formula & space group & theory & remark & heat of formation [eV per atom] \\
\hline
Sc$_{6}$TeS$_{12}$ & R$\bar{3}$ & hybrid DFT (HSE06) & - & -1.54 \\
Ni4Bi3PTe4 & P3m1 & r2SCAN+rVV10 & - & -0.15 \\
CuGaSiSe4 & I-4 & OFR2 & - & -0.48 \\
TaNbWSi6 & P2 & rev-vdW-DF2 & doubtful: it includes the strain energy of another functional's geometry & -0.39 \\
Rb$_{2}$NaLiBr$_{4}$ & P4mm & DFT (LDA) & - & -1.98 \\
RbScCdBr$_{6}$ & P312 & DFT (LDA) & doubtful: it includes the strain energy of another functional's geometry & -1.72 \\
ordered Ta$_{1.5}$Nb$_{0.5}$C & Pm & hybrid DFT (HSE06) & doubtful: it includes the strain energy of another functional's geometry & -0.76 \\
Ti$_{4}$CSb$_{2}$P & P$\bar{3}$m1 & PET-OMat-S (machine-learned potential) & - & -0.75 \\